DFT results

crystal & symmetry & case & method & remark & result \\
\hline
Ga$_{2}$Ba$_{4}$O & P2$_{1}$/m & neutral gallium monovacancy ($\mathrm{V_{Ga}}$) (6-fold site), 28-atom host supercell & r2SCAN meta-GGA & - & density of states within about 0.4 eV of the Fermi energy 0.707 states/eV per atom \\
Cu$_{3}$Rh$_{3}$S$_{8}$ & R$\bar{3}$m & neutral sulfur monovacancy ($\mathrm{V_{S}}$) (next to 2 Cu and 2 Rh), 28-atom host supercell & optB88-vdW & - & density of states within about 0.4 eV of the Fermi energy 0.558 states/eV per atom \\
Co$_{3}$Ru$_{3}$Ta$_{2}$ & P4mm & platinum-on-cobalt substitution ($\mathrm{Pt_{Co}}$) (next to 4 Co, 4 Ru and 4 Ta), on 1 of 12 sublattice sites & TM & - & density of states within about 0.4 eV of the Fermi energy 1.030 states/eV per atom \\
Ga$_{3}$NAsSb & Cm & neutral interstitial nitrogen ($\mathrm{N_{i}}$), 36-atom host supercell & PBEsol+D3 & - & density of states within about 0.4 eV of the Fermi energy 0.131 states/eV per atom \\
Sn6S5 & C2/m & - & WC & - & density of states within about 0.4 eV of the Fermi energy 0.278 states/eV per atom \\
Zn$_{5}$Au$_{2}$Ir & C2/m & - & r2SCAN+rVV10 & - & density of states within about 0.4 eV of the Fermi energy 0.267 states/eV per atom \\
Sr2CoAuN & P4/mmm & neutral Co vacancy, 30-atom cell & DFT (PBEsol) & - & density of states within about 0.4 eV of the Fermi energy 0.444 states/eV per atom; spin polarisation near the Fermi level -4.06 %; M$_{tot}$ per cell 1.182 μ_B; maximum spin magnetic moment on a single atom 0.597 μ_B \\
CuAu$_{5}$ & P$\bar{6}$2m & - & HSE06 hybrid DFT & - & density of states within about 0.4 eV of the Fermi energy 0.273 states/eV per atom \\
Ag$_{2}$CaGeSi & I4mm & neutral silicon monovacancy ($\mathrm{V_{Si}}$), 25-atom host supercell & DFT (PBEsol) & - & density of states within about 0.4 eV of the Fermi energy 0.358 states/eV per atom \\
Sc$_{6}$GeS$_{5}$ & C2/m & phosphorus-on-sulfur substitution ($\mathrm{P_{S}}$) (site 3 of 3), on 1 of 20 sublattice sites & DFT (PBEsol) & - & density of states within about 0.4 eV of the Fermi energy 0.423 states/eV per atom \\
NbWAlC & P-3m1 & neutral C vacancy (next to 6 W), 32-atom cell & HSE06 hybrid DFT & - & density of states within about 0.4 eV of the Fermi energy 0.281 states/eV per atom \\
V$_{2}$CS$_{2}$ & P$\bar{3}$m1 & neutral sulfur-on-carbon antisite defect ($\mathrm{S_{C}}$), 35-atom host supercell & r2SCAN meta-GGA & - & density of states within about 0.4 eV of the Fermi energy 0.435 states/eV per atom \\
C14 Laves phase Ni$_{2}$U & - & - & DFT (PBEsol) & doubtful & density of states within about 0.4 eV of the Fermi energy 1.780 states/eV per atom \\
rock-salt GaAs & Fm-3m & - & DFT-LDA & - & density of states within about 0.4 eV of the Fermi energy 0.478 states/eV per atom \\
CoAl$_{13}$Nb$_{12}$ & P1 & middle pair & HSE06 hybrid DFT & - & density of states within about 0.4 eV of the Fermi energy 0.410 states/eV per atom \\
Pt$_{2}$MnTa & P4/mmm & neutral tantalum monovacancy ($\mathrm{V_{Ta}}$), 32-atom host supercell & r2SCAN meta-GGA & - & density of states within about 0.4 eV of the Fermi energy 0.397 states/eV per atom; spin polarisation near the Fermi level -62.29 %; M$_{tot}$ per cell 20.32 μ_B; maximum spin magnetic moment on a single atom 3.676 μ_B \\
Zr5Sn3Si & P63/mcm & Sb substituting for Sn, 1 in 12 & DFT (PBEsol) & - & density of states within about 0.4 eV of the Fermi energy 0.558 states/eV per atom \\
Ag$_{3}$Y$_{3}$Si$_{2}$Ge & P31m & arsenic-on-silicon substitution ($\mathrm{As_{Si}}$), on 1 of 6 sublattice sites & HSE06 hybrid DFT & - & density of states within about 0.4 eV of the Fermi energy 0.151 states/eV per atom \\
Co$_{2}$MgAs$_{2}$ & Fmmm & - & r2SCAN meta-GGA & - & density of states within about 0.4 eV of the Fermi energy 0.409 states/eV per atom; spin polarisation near the Fermi level 12.41 %; maximum spin magnetic moment on a single atom 0.740 μ_B \\
SnAg$_{2}$CaGe & Cmcm & - & LAK & - & density of states within about 0.4 eV of the Fermi energy 0.327 states/eV per atom \\
Sn$_{2}$PdLa$_{8}$ & C2/m & - & HSE06 hybrid DFT & - & density of states within about 0.4 eV of the Fermi energy 0.804 states/eV per atom \\
TiTaC & P3m1 & neutral C vacancy, 27-atom cell & DFT-LDA & - & density of states within about 0.4 eV of the Fermi energy 0.765 states/eV per atom \\
Pt$_{5}$YAs & P4/mmm & neutral platinum monovacancy ($\mathrm{V_{Pt}}$) (10-fold site), 28-atom host supercell & DFT-LDA & - & density of states within about 0.4 eV of the Fermi energy 0.279 states/eV per atom \\
gamma-TiAl & P4/mmm & Mg substituting for Al, 12.5% Mg & HSE12s & - & density of states within about 0.4 eV of the Fermi energy 0.643 states/eV per atom \\